Crystal  Symmetry  System  Theory  Remark  Vacuum work function [eV]
Ir3RhAl4  I4/mmm  (100) surface, 4.2 Å film  r2SCAN  -  4.98
tetragonal SnMg7(100)  I4/mmm, No. 139  11.2 Å film  HSE06  -  3.84
hexagonal SnAgY(10-10)  P6_3mc, No. 186  8.1 Å film  PBEsol  -  4.57
tetragonal GaIn2Mg5(100)  I4/mmm, No. 139  6.7 Å film  HSE06  -  3.80
monoclinic Zn4Ag(100)  C2/m, No. 12  11.8 Å film  PBEsol  -  4.27
IrRh2In3  -  (010) film, about 13 Å thick ({110} on the underlying cubic axes), with Zn for the outermost In  r2SCAN  -  4.73
Sb2SeTe2  -  neutral Sb vacancy (next to 2 Se and 4 Te) in a sheet, 20-atom cell  r2SCAN  doubtful  5.06
Zr8Bi  I4/mmm  (001) surface, 8.4 Å film  r2SCAN  -  3.56
hexagonal AlHf2B6(10-10)  P6/mmm, No. 191  13.9 Å film  mBEEF  -  4.44
tetragonal SnFe2U2(100)  P4/mbm, No. 127  10.8 Å film  r2SCAN  -  3.40
tetragonal AgAuZr6(100)  I4/mmm, No. 139  11.2 Å film  r2SCAN  -  3.86
Sc2RuSn  -  (110) film, about 9 Å thick (on the ordered crystal's own axes)  PBEsol  -  4.00
tetragonal ordered Mg0.8Zn0.2In(110)  P4/mmm, No. 123  4.5 Å film  r²SCAN+SOC  doubtful  3.95
hexagonal PtCaAs(11-20)  P-6m2, No. 187  10.5 Å film  HSE06  -  4.15
hexagonal GaAuZr(11-20)  P6_3mc, No. 186  4.4 Å film  AM05  -  4.26
hexagonal Sn6V6Hf(10-11)  P6/mmm, No. 191  8.3 Å film  PBEsol  -  4.45
Ti2Ta2NbRu5  P4/mmm  (101) surface, 12.0 Å film  HISS  -  3.59
AlFe3Ge  -  (10-11) slab, about 8 Å thick (on the ordered crystal's own axes)  PBEsol  -  4.48
orthorhombic Mo2WVSi8(010)  Cmm2, No. 35  3.9 Å film  HISS+SOC  -  4.63
trigonal Zn2Ni3Ti(10-10)  P-3m1, No. 164  10.6 Å film  r2SCAN  -  3.97
InPt3Rh  -  (001) slab, about 8 Å thick ({110} on the underlying tetragonal axes)  optPBE-vdW  -  5.24
MnAsS4  -  neutral antisite S on the As sublattice (SAs) in a sheet, 36-atom cell  LDA  -  5.68
InRuZr  -  (010) slab, about 12 Å thick ({001} on the underlying tetragonal axes)  PBEsol  -  3.96
Cu5Ta  -  (101) slab, about 10 Å thick ({301} on the underlying tetragonal axes), with Pt for the outermost Cu  PBEsol  -  5.13
monoclinic Sn6AsTe3S2(010)  C2/m, No. 12  19.1 Å film  TM  -  4.49
tetragonal AlZr4(001)  I4/m, No. 87  4.2 Å film  TM  -  3.40
MoAl  Fd-3m  (001) surface, 6.2 Å film  HSE06  -  3.92
monoclinic Ir2Fe(100)  C2/m, No. 12  18.6 Å film  HSE06  not the ground state; doubtful  4.79
TiCo  Pnma  (010) surface, 8.1 Å film  PBEsol  doubtful: this method may have relaxed the cell to another structure than the given one  4.56
Sn2In  -  (001) slab, about 7 Å thick  HSE06  -  3.99
rhombohedral SnAu2Ba(11-20)  R-3m, No. 166  11.9 Å film  PBEsol  -  3.86
tetragonal Al5Y4La(101)  P4/mmm, No. 123  10.6 Å film  HSE06  -  3.35